Calculated properties

formula	system	theory	remark	algebraically smallest eigenvalue of P_ij, the elastic dipole tensor, in the +2 charge state with E_F at the valence-band edge (positive if the crystal expands) [eV]	elastic dipole P_mid (intermediate eigenvalue, positive for outward expansion of the crystal), charge +2, E_F = VBM [eV]	maximum eigenvalue of the elastic dipole tensor P_ij for q = +2 and E_F = E_VBM (positive = expansive) [eV]
w-aluminum nitride	interstitial Mg atom (Mg_i), in the lowest-energy configuration along its migration path	HSE06	a rival form or path lies close; not checked against measurements	7.7	7.7	19.9